Calculated properties

Calculations on a neutral O vacancy in MgS2O7 [P-1] (site 2i at 0.16 0.32 0.6, O-rich) with r²SCAN yield an E_f of 2.61 eV.
With r²SCAN, we obtain for a random alloy of In0.938V0.062N [P63mc] an average volume per atom of 15.4 A^3/atom.
Calculations on a (0 1 1) slab of Tb2Ni2Zn [Immm] (terminated by half a layer of Zn, with Ni beneath) with r²SCAN yield a half the trace of the surface stress tensor (tensile positive) of 1.4 N/m.
With r²SCAN, we obtain for a (0 0 1) slab of Sc3Se [Cmcm] (Sc-terminated, with Sc beneath) a WF of 3.25 eV.